## the gas-phase dissociative ionization e⁻ + SiF3(SMe) → SiF3 + SMe⁺ + 2 e⁻
ωB97M-V//ωB97X-D3(BJ) results
remark: not checked against measurements
0 K thermochemical threshold energy: 13.25 eV

## Si(110) surface with all other sites capped by H, band of the Ge-H stretch of GeH bonded to Ge and two Si (one mode per cell) at the reacting site after the step SiH4(g) → SiH3* + H* (at two bonded surface atoms (bare Ge and bare Ge)), lateral cell size 1.3 nm²
r2SCAN+rVV10 results
remark: the product may have lower forms
harm. freq.: 2060 1/cm
band position with Morse anharmonic correction: 1979 1/cm
harmonic wavenumber after deuteration (H → D): 1466 1/cm